{"formula": "bare hex-La2O3(0001)", "case": "ordered monolayer of the carboxylic acid C5H10O2 (R-COOH → RCOO* + H*, R = butyl, H* on a surface anion), 4.99 molecules/nm², 2 per cell", "xc": "rev-vdW-DF2", "remark": "this kind of calculation missed its lab check; such tilts were far too large; includes a rearrangement of the surface", "average tail tilt angle from the surface normal [deg]": 35}
{"formula": "hydroxylated α-Al2O3(0001), with 15.3 bridging OH per nm²", "case": "ordered monolayer of the aminosilane C15H35NOSi (O-H* + R-SiMe2(NMe2) → O-SiMe2R* + HNMe2, R = 11-hydroxyundecyl), 2.56 molecules per nm², 2 per cell", "xc": "rev-vdW-DF2", "remark": "this kind of calculation missed its lab check; such tilts were far too large", "average tail tilt angle from the surface normal [deg]": 58}